{"formula": "RbNa2TlI4", "sg": "P2/m", "xc": "r2SCAN+rVV10", "conduction-band effective mass [m_e]": 0.61}
{"formula": "monoclinic Li₃NdBi₂S₆", "sg": "C2/m", "xc": "r2SCAN meta-GGA", "conduction-band effective mass [m_e]": 0.61}
{"formula": "monoclinic NH₄Li(H₂PO₄)₂", "sg": "P2₁/c", "xc": "r2SCAN+rVV10", "conduction-band effective mass [m_e]": 0.53}
{"formula": "monoclinic CdHF₃", "sg": "P2₁/c", "xc": "r2SCAN meta-GGA", "conduction-band effective mass [m_e]": 0.47}
{"formula": "orthorhombic Sr₂MnGaO₅", "sg": "Ima2", "xc": "r2SCAN+U", "conduction-band effective mass [m_e]": 0.60}
{"formula": "monoclinic Cs₃PmDy₂Te₆", "sg": "C2/m", "xc": "r2SCAN+rVV10", "conduction-band effective mass [m_e]": 0.46}
{"formula": "orthorhombic Au₂(SeO₃)₂(SeO₄)", "sg": "Cmc2₁", "xc": "r2SCAN+rVV10", "conduction-band effective mass [m_e]": 0.54}
{"formula": "monoclinic C₁₇H₂₀O", "sg": "Cc", "xc": "r2SCAN+rVV10", "conduction-band effective mass [m_e]": 12.00}
{"formula": "hexagonal Ba₃Sr₃Sb₂As₄", "sg": "P6̄2m", "xc": "r2SCAN+rVV10", "conduction-band effective mass [m_e]": 0.32}
{"formula": "K3Lu(PO4)2", "sg": "P-3", "xc": "r2SCAN meta-GGA", "conduction-band effective mass [m_e]": 0.50}
{"formula": "KGaSi", "sg": "P-6m2", "xc": "r2SCAN meta-GGA", "conduction-band effective mass [m_e]": 0.44}
{"formula": "LaAg3S3", "sg": "R-3", "xc": "r2SCAN meta-GGA", "conduction-band effective mass [m_e]": 0.30}
{"formula": "RhOF", "sg": "P21", "xc": "r2SCAN meta-GGA", "conduction-band effective mass [m_e]": 2.40}
{"formula": "Tm2Ge2O7", "sg": "P41212", "xc": "r2SCAN meta-GGA", "conduction-band effective mass [m_e]": 0.44}
{"formula": "low-temperature GeS₂", "sg": "Fdd2", "xc": "r2SCAN+rVV10", "conduction-band effective mass [m_e]": 1.90}
{"formula": "monoclinic TlMnVCl₆", "sg": "C2", "xc": "r2SCAN+U+rVV10", "conduction-band effective mass [m_e]": 3.60}
{"formula": "tetragonal ZrTi₂Pt₄Sb₄", "sg": "I4̄2m", "xc": "r2SCAN meta-GGA", "conduction-band effective mass [m_e]": 0.98}
{"formula": "monoclinic K₂ScF₅", "sg": "C2/m", "xc": "r2SCAN meta-GGA", "conduction-band effective mass [m_e]": 5.70}
{"formula": "Sr2BiF", "sg": "Cmce", "xc": "r2SCAN+rVV10", "conduction-band effective mass [m_e]": 0.17}
{"formula": "tetragonal Cs₃FeCl₅", "sg": "I4/mcm", "xc": "r2SCAN+U+rVV10", "conduction-band effective mass [m_e]": 34.00}
{"formula": "C10H11CrNO2", "sg": "P21/m", "xc": "r2SCAN+rVV10", "conduction-band effective mass [m_e]": 2.90}
{"formula": "trigonal RbNpCl₆", "sg": "P3̄1c", "xc": "r2SCAN+rVV10", "conduction-band effective mass [m_e]": 6.40}
{"formula": "monoclinic K₂MnZr₂Te₆", "sg": "C2/m", "xc": "r2SCAN+rVV10", "conduction-band effective mass [m_e]": 0.98}
{"formula": "monoclinic Na₃MoBr₇", "sg": "Cm", "xc": "r2SCAN+U+rVV10", "conduction-band effective mass [m_e]": 11.00}